Calculations on a Zn atom (bonded to 4 O at 1.95 to 1.99 Å) in a-InGaZnO (In:Ga:Zn = 5:1:6) (defect-free quenched configuration #4) with LAK on r2SCAN geometries (remark: such values missed their lab check; a learned potential made the glass; the sign means little, as η is near 1) yield a QCC C_Q for Zn-67 of 13.6 MHz.

Calculations on a Zn atom (bonded to 4 O at 1.93 to 2.12 Å) in a-InGaZnO (In:Ga:Zn = 1:1:4) (defect-free quenched configuration #2) with r2SCAN (remark: such values missed their lab check; a learned potential made the glass; the sign means little, as η is near 1) yield a QCC C_Q for Zn-67 of -19.3 MHz and a η (EFG) of 1.

Calculations on a Zn atom (bonded to 4 O at 1.85 to 2.38 Å) in a-InGaZnO (In:Ga:Zn = 1:1:2) (defect-free quenched configuration #5) with r2SCAN with semicore states (remark: such values missed their lab check; a learned potential made the glass) yield a QCC C_Q for Zn-67 of -41.6 MHz.

With LAK on r2SCAN geometries, we obtain for a Zn atom (bonded to 3 O; to 4 O without the defect; 3.48 Å from the defect) at interstitial H (charge -1; as a hydroxyl; nearest metals In at 2.5 Å, Zn at 2.5 Å, In at 2.9 Å, Zn at 3.0 Å and In at 3.2 Å) in amorphous In-Ga-Zn oxide (In:Ga:Zn = 2:2:1) (remark: such values missed their lab check; a learned potential made the glass; metals trap two of the electrons, and in HSE06 such forms are almost never as stable as charge +1; includes a lasting rearrangement of the glass) a QCC C_Q for Zn-67 of 24.5 MHz.

With r2SCAN with semicore states, we obtain for a Zn atom (bonded to 4 O at 1.89 to 2.10 Å) (the higher in coupling of 2 such) in amorphous Ga-Zn mixed oxide with a molar Ga-to-Zn ratio of 1:5 (defect-free quenched configuration #2) (remark: such values missed their lab check; a learned potential made the glass) a QCC C_Q for Zn-67 of 26.5 MHz.

Calculations on a Zn atom (bonded to 4 O at 1.90 to 2.39 Å) in a-InGaZnO (In:Ga:Zn = 4:1:1) (defect-free quenched configuration #1) with r2SCAN (remark: such values missed their lab check; a learned potential made the glass) yield a QCC C_Q for Zn-67 of 33.0 MHz and a η (EFG) of 0.84.

With LAK on r2SCAN geometries, we obtain for a Zn atom (bonded to 4 O at 1.88 to 2.17 Å) in amorphous In-Ga-Zn oxide (In:Ga:Zn = 1:2:1) (defect-free, quenched sample 1) (remark: such values missed their lab check; a learned potential made the glass) a QCC C_Q for Zn-67 of 25.2 MHz.

With HSE06 on r2SCAN geometries, we obtain for a Zn atom (bonded to 5 O; to 4 O without the defect; 3.19 Å from the defect) at an O vacancy holding two H (charge 0; as two H on metals; the missing O was bonded to 1 In, 1 Ga and 1 Zn; nearest metals Zn at 2.6 Å, In at 2.6 Å, Ga at 2.7 Å, Zn at 2.9 Å and Zn at 3.2 Å) in low-density amorphous InGaZnO4 (5.53 g/cm³) (remark: such values missed their lab check; a learned potential made the glass) a QCC C_Q for Zn-67 of 13.0 MHz.